Computed values

compound & symmetry & case & method & remark & ²⁷Al Fermi contact coupling A$_{iso}$ [MHz] & axial part b of the aluminum-27 hyperfine interaction (A∥ = A$_{iso}$ + 2b) [MHz] \\
\hline
wurtzite AlN & P63mc & Hf on Al's site next to a vacancy of Al, charge +1, spin 3/2, about Cs symmetry, nucleus: Al with 4 N at 1.85 to 1.89 Å, 3.82 Å from the atom with the most spin, mean of 2 alike & PBEsol on HSE06 geometries & the ground state is unsure; the isotropic part lacks core polarization & -7.20 & 0.41 \\